r²SCAN+rVV10 gives a top Zr atom (originally bonded to 6 F) carrying 1 C2H5 (the surface has 1 F fewer) on β-ZrF4(-111) slab (1.80 nm² cell) a Bader atomic charge of Zr of 2.65 e, a summed ligand Bader charge of -0.33 e, an outward relaxation of the Zr atom of -0.01 angstrom, a smallest bond length linking the zirconium atom to the surface of 2.00 angstrom and a remaining back-bond count of the Zr atom to the surface of 5. r²SCAN+rVV10 gives a top Zr atom (originally bonded to 6 O) carrying 2 OCH3 (the surface has 2 H on its O atoms) on unmodified (-111) face of monoclinic-phase ZrO2 (1.33 nm² cell) a Bader atomic charge of Zr of 2.69 e, a summed ligand Bader charge of -1.42 e, an outward relaxation of the Zr atom of 0.00 angstrom, a smallest bond length linking the zirconium atom to the surface of 2.01 angstrom and a remaining back-bond count of the Zr atom to the surface of 5.